[DFT-PBEsol] TaRh5 (space group Cmmm): incompressibility = 287 GPa
[MACE-MPA-0+D3(BJ) (machine-learned potential)] InAlS3 (space group C2/m): incompressibility = 37 GPa
[DFT-HSE06] Ta7Pt (space group I4/mmm): incompressibility = 223 GPa
[PET-OMAD-S (machine-learned potential)] GaAl3As4 (space group Pm): incompressibility = 69 GPa
[PET-OMat-S (machine-learned potential)] Mg2ZnSe2Te (space group I-4m2): incompressibility = 44 GPa
[MACE-MPA-0 (machine-learned potential)] Ca2PtO4 (space group Pbam): incompressibility = 110 GPa
[DFT-HSE06] HfPt7 (space group Fm-3m): incompressibility = 257 GPa
[DFT-PBEsol] YPdAs (space group P-6m2): incompressibility = 112 GPa
[DFT-PBEsol] PtPd3Ge2Si2 (space group Amm2): incompressibility = 164 GPa
[DFT-PBEsol] zinc-blende CdTe (space group F-43m): incompressibility = 42 GPa [expt.: bulk modulus = 42.1 GPa]
[HISS] TiGaSi (space group Cmcm): incompressibility = 139 GPa
[DFT-PBEsol] ZrCu2Ga (space group P6_3/mmc): incompressibility = 144 GPa
[DFT-PBEsol] Rb2Ra2O3 (space group C2/m): incompressibility = 27 GPa
[DFT-PBEsol] Pd3In2Ge (space group P6/mmm): incompressibility = 119 GPa
[AM05] Pd2Si3 (space group P6_3/mmc): incompressibility = 156 GPa
[DFT-r2SCAN] RhPt3 (space group P4/mmm): incompressibility = 275 GPa
[DFT-PBEsol] HfTi5Mo2Ga4 (space group C2/m): incompressibility = 147 GPa
[DFT-r2SCAN] CaMg5As4 (space group P-3m1): incompressibility = 57 GPa
[DFT-HSE06] Ga3AlN3P (space group P3m1): incompressibility = 151 GPa
[PET-OMAD-S (machine-learned potential)] InAl5As3Sb3 (space group P3m1): incompressibility = 55 GPa
[DFT-PBEsol] BaSr3N4Cl2 (space group P1): incompressibility = 46 GPa
[rVV10] Sn4S6TeSe (space group P3m1): incompressibility = 34 GPa
[DFT (LDA)] KScS2 (space group P-3m1): incompressibility = 59 GPa
[SevenNet-0 (machine-learned potential)] NbMo2Ru9 (space group P-3m1): incompressibility = 271 GPa
[HSEsol] FeNi2Ge (space group Fm-3m): incompressibility = 204 GPa
[PET-OMat-S (machine-learned potential)] Ga5P4Sb (space group I-4m2): incompressibility = 66 GPa
[DFT-HSE06] ZnLaScCd (space group F-43m): incompressibility = 58 GPa
[SevenNet-0+D3(BJ) (machine-learned potential)] BaHfN2O8 (space group C2/m): incompressibility = 53 GPa
[PET-OMat-S (machine-learned potential)] HgZnPb2As4 (space group I-4): incompressibility = 45 GPa
[PET-OMAD-S+D3(BJ) (machine-learned potential)] Na2TeBr4I2 (space group C2/m): incompressibility = 21 GPa
[DFT-PBEsol] TiMoSi2 (space group Pmn2_1): incompressibility = 185 GPa
[DFT-PBEsol] InAl5N6 (space group R3): incompressibility = 189 GPa